{"compound": "InGaNAs", "space_group": "P3m1", "system": "neutral arsenic-site vacancy, 36-site supercell, all Δμ = 0 relative to the elemental phases", "method": "r2SCAN", "ΔEf [eV]": 2.33}
{"compound": "Sr2ZrSnO6", "space_group": "I4/m", "system": "substitutional barium impurity at the strontium site, on 1 of 6 sublattice sites", "method": "PBEsol", "substitution energy [eV]": 0.21}
{"compound": "rhenium", "space_group": "P63/mmc", "system": "(0001) surface, 4.5-Å-thick slab", "method": "PBE", "work function Φ [eV]": 4.77, "experiment": "Re (hcp, P63/mmc): work function 5.5 eV ((0001) face, highest reported value)"}
{"compound": "scandium orthoaluminate", "space_group": "R3c", "system": "neutral oxygen-site vacancy, 70-site supercell, all Δμ = 0 relative to the elemental phases", "method": "r²SCAN+D3(BJ)-ATM", "remark": "doubtful: it includes the strain energy of another functional's geometry", "ΔEf [eV]": 7.16}
{"compound": "Ag3Sb", "space_group": "Pmmn", "system": "(100) surface, 7.4-Å-thick slab", "method": "PBEsol+D3", "remark": "doubtful: it includes the strain energy of another functional's geometry", "E_surf [J m⁻²]": 1.12}
{"compound": "orthorhombic tridymite (silicon(IV) oxide)", "space_group": "C2221", "system": "(110) surface, 8.7-Å-thick slab", "method": "HSE06@PBE", "calculated band gap Eg [eV]": 7.04, "experiment": "bulk SiO2 (phase not stated): band gap 9.0 eV (indirect)"}
{"compound": "rutile GeO2", "space_group": "P42/mnm", "system": "(101) surface, 4.8 Å film", "method": "HSE06@PBE", "CBM depth below vacuum [eV]": 4.19}
{"compound": "WSSe", "space_group": "P-3m1", "system": "atomically thin sheet, number of layers: 3", "method": "LDA", "conduction-band effective mass [mₑ]": 0.55}